Calculated properties

When WMoP2As2 in Cm (-1% uniaxial strain along [001]) is calculated with PBEsol, the DOS near E_F (about ±0.2 eV) is 0.185 states/eV per atom, the energy relative to the unstrained structure is 1.132 meV per atom and the applied uniaxial stress (σ > 0 for tension) is -2.302 GPa. When Si5C2Ge3 in I-4m2 (+2% (001) biaxial strain) is calculated with r2SCAN, the DOS near E_F (about ±0.2 eV) is 0.070 states/eV per atom. When La2RhCuSb4 in P-4m2 is calculated with PBE, the DOS near E_F (about ±0.2 eV) is 0.592 states/eV per atom. When MoReS2Se2 in P-6m2 (+3.6% biaxial strain in the (0001) plane, other dimensions held) is calculated with PBE, the DOS near E_F (about ±0.2 eV) is 0.625 states/eV per atom. We ran PBEsol on siderite (iron carbonate) (+2.25% [1-100]/[0001] shear strain) and found that its DOS near E_F (about ±0.2 eV) is 0.897 states/eV per atom, its spin polarisation of the electronic states near the Fermi level is -100 %, its max. atomic spin moment m_s is 3.587 Bohr magnetons, its energy relative to the unstrained structure is 0.674 meV per atom and its tangential stress is 1.035 GPa. In experiments on unstrained FeCO3 (calcite type, R-3c), the ordered moment is 5 μB (for Fe, neutron diffraction). When rock-salt niobium carbide is calculated with PBE, the DOS near E_F (about ±0.2 eV) is 0.371 states/eV per atom and the avg. Fermi velocity v_F is 8.012 10⁵ m/s. We ran PBE on Al2RhCo in P4/mmm and found that its DOS near E_F (about ±0.2 eV) is 0.360 states/eV per atom, its avg. Fermi velocity v_F is 3.506 10⁵ m/s, its spin polarisation of the electronic states near the Fermi level is 25.05 % and its max. atomic spin moment m_s is 0.289 Bohr magnetons. When HfTa2TiSi4 in Pmmm (at 10 GPa) is calculated with PBE, the DOS near E_F (about ±0.2 eV) is 0.445 states/eV per atom. We ran LDA on FeCo in Cm (uniaxial [100] strain of +1.6%) and found that its DOS near E_F (about ±0.2 eV) is 0.773 states/eV per atom, its spin polarisation of the electronic states near the Fermi level is -63.38 % and its max. atomic spin moment m_s is 2.718 Bohr magnetons. Measurements on unstrained Fe0.5Co0.5 (alloy) find an ordered moment of 2.9 μB (for Fe, neutron diffraction). When ZrSiS4 in R-3m is calculated with r2SCAN, the DOS near E_F (about ±0.2 eV) is 0.461 states/eV per atom. When CeSrH6 in R-3m (+3.38% [0001]/[1-100] shear strain) is calculated with PBEsol (remark: doubtful), the DOS near E_F (about ±0.2 eV) is 0.338 states/eV per atom and the spin polarisation of the electronic states near the Fermi level is 57.97 %. When ZnSiN2 (zinc silicon nitride) in P-6m2 (P = 12 GPa) is calculated with r2SCAN, the DOS near E_F (about ±0.2 eV) is 0.234 states/eV per atom and the avg. Fermi velocity v_F is 5.550 10⁵ m/s. When Ni3Sn4 in C2/m is calculated with PBE, the DOS near E_F (about ±0.2 eV) is 0.396 states/eV per atom. We ran PBEsol on MoTiSnSe6 in Cm (using the SnTiMoS6 cell parameters) (remark: doubtful) and found that its DOS near E_F (about ±0.2 eV) is 0.434 states/eV per atom. We ran LAK on simple cubic bismuth in Pm-3m and found that its DOS near E_F (about ±0.2 eV) is 0.501 states/eV per atom and its avg. Fermi velocity v_F is 18.16 10⁵ m/s. We ran PBEsol on NbCuP2 in R-3m and found that its DOS near E_F (about ±0.2 eV) is 0.379 states/eV per atom and its avg. Fermi velocity v_F is 4.581 10⁵ m/s. We ran PBE on Ni3Co3Fe2 in P4mm and found that its DOS near E_F (about ±0.2 eV) is 0.780 states/eV per atom, its spin polarisation of the electronic states near the Fermi level is -52.60 % and its max. atomic spin moment m_s is 2.699 Bohr magnetons. When Cu2Ba2PSb in P-6m2 (+2% (0001) biaxial strain) is calculated with PBEsol (remark: doubtful), the DOS near E_F (about ±0.2 eV) is 0.182 states/eV per atom and the energy relative to the unstrained structure is 6.528 meV per atom. When MoCrO6 in Amm2 (using the WMoO6 cell parameters) is calculated with rev-vdW-DF2 (remark: doubtful), the DOS near E_F (about ±0.2 eV) is 0.158 states/eV per atom. We ran BLYP on Pt2PdTiSi3Ge in Pm (-2.25% [001] uniaxial strain, lateral dimensions fixed) and found that its DOS near E_F (about ±0.2 eV) is 0.501 states/eV per atom. When In3N2As in P3m1 is calculated with rVV10, the DOS near E_F (about ±0.2 eV) is 0.171 states/eV per atom. We ran PBE on Cu3Co5 in Fmm2 (-1.5% (010) biaxial strain) and found that its DOS near E_F (about ±0.2 eV) is 0.923 states/eV per atom, its spin polarisation of the electronic states near the Fermi level is -65.42 % and its max. atomic spin moment m_s is 1.622 Bohr magnetons. When Mg2Al5 in I4/mmm (+1.2% uniaxial strain along [110]) is calculated with PBEsol, the DOS near E_F (about ±0.2 eV) is 0.388 states/eV per atom, the energy relative to the unstrained structure is 0.347 meV per atom and the applied uniaxial stress (σ > 0 for tension) is 0.961 GPa. We ran LDA on ZrHf3C3P in Pmmm and found that its DOS near E_F (about ±0.2 eV) is 0.229 states/eV per atom. When NbTaCN in Cm (uniaxial [100] strain of -2.4%) is calculated with optB88-vdW, the DOS near E_F (about ±0.2 eV) is 0.503 states/eV per atom, the avg. Fermi velocity v_F is 3.428 10⁵ m/s, the energy relative to the unstrained structure is 8.621 meV per atom and the applied uniaxial stress (σ > 0 for tension) is -10.35 GPa. When Zr2VRu3Si3 in Amm2 is calculated with LDA, the DOS near E_F (about ±0.2 eV) is 0.691 states/eV per atom and the max. atomic spin moment m_s is 0.000 Bohr magnetons. We ran r2SCAN+rVV10 on TaN (tantalum nitride) in P63/mmc (using the TcN cell parameters) and found that its DOS near E_F (about ±0.2 eV) is 0.210 states/eV per atom and its avg. Fermi velocity v_F is 5.570 10⁵ m/s. We ran revTPSS on MnCoRh6 in P4/mmm (on the lattice of MnCoPt6) and found that its DOS near E_F (about ±0.2 eV) is 1.377 states/eV per atom, its spin polarisation of the electronic states near the Fermi level is 15.33 % and its max. atomic spin moment m_s is 3.738 Bohr magnetons. When Cu2LiCsCl6 in I-4m2 (P = 1.5 GPa) is calculated with LDA, the DOS near E_F (about ±0.2 eV) is 0.255 states/eV per atom. When ReSSe in P-6m2 is calculated with r2SCAN+D3(BJ), the DOS near E_F (about ±0.2 eV) is 0.952 states/eV per atom. When W4Mo3 in Fmm2 (-1% uniaxial strain along [010]) is calculated with PBEsol, the DOS near E_F (about ±0.2 eV) is 0.506 states/eV per atom, the energy relative to the unstrained structure is 1.863 meV per atom and the applied uniaxial stress (σ > 0 for tension) is -3.640 GPa. We ran PBE on Al5Cu3Co in P2/m (P = 6 GPa) and found that its DOS near E_F (about ±0.2 eV) is 0.418 states/eV per atom and its spin polarisation of the electronic states near the Fermi level is -3.46 %.